DFT results

The reaction Si-O + H2O → Si-OH + H-O of one molecule with one Si-O bond in amorphous SiO₂ network (one bond chosen as representative, 1.62 Å long, coordination 4 O at the attacked Si and 2 Si at the leaving O, angle at that O 128°) was studied in rev-vdW-DF2 on r2SCAN+rVV10 geometries (remark: barely checked against measurements; a learned potential made the glass; probably about 0.2 eV too low, to judge by coupled cluster on molecules), where its E_TS (vs. free gas + empty glass) equals 1.08 eV and its activation energy relative to the molecule's lowest-energy state next to the bond equals 1.35 eV.